Computed values

With HISS, we obtain for a Si dangling bond (backed by two Ge and one O) with added O near the interface of HfO2/SiO2 on Si0.75Ge0.25(001) strained to Si (0.4 Å into the Si0.75Ge0.25 from interface 4, the lower (001) face of Si0.75Ge0.25 against SiO2) (remark: one site in one model; the site was built around H, so may be tight; a lower structure may be missing; the passivant also bonds to other atoms; includes a wider rearrangement of the stack; not checked against measurements) a ΔE_rxn for passivation at E_F = (E_C + E_V)/2 of Si0.75Ge0.25 (molecular O2 reservoir, negative = exothermic) of -3.82 eV and a passivation reaction energy (negative if exothermic) from H2O, releasing H2 (Fermi level at mid-gap of Si0.75Ge0.25) of -1.07 eV.

Calculations on the gas-phase ion-pair dissociation e⁻ + IrHCl → IrCl⁺ + H⁻ + e⁻ with PBE0-D3(BJ)//ωB97X-D3(BJ) (remark: not checked against measurements) yield a thermochemical threshold E_th(0 K) of 11.23 eV.

Calculations on the Al(CH3)2* + RhF6* → Al(CH3)2F* + RhF5* step on the (110) surface of RhAl with mixed Al/Rh termination with rev-vdW-DF2 (remark: this method puts whole depositions too far uphill) yield a ΔE_rxn (species adsorbed separately) of -4.16 eV.

Calculations on the reaction cyclo[C(CH)CHCHCHCH]* → cyclo[C(C)CHCHCHCH]* + H* on Rh(111) with r²SCAN+rVV10//rev-vdW-DF2 (remark: not checked against measurements; the slab's lower magnetic state isn't used) yield a ΔE_rxn (species adsorbed separately) of -0.13 eV.